Compound & Symmetry & Case & Functional & Calculated band gap [eV] \\
\hline
trigonal Ti6Al2O (titanium aluminum oxide) & P-3m1 & (0001) surface plane, 18.5 Å film & DFT (PBEsol) & 0.0 \\